ordered HgS0.25Se0.75 [P-4m2] by DFT (PBEsol) => formation energy -0.20 eV/atom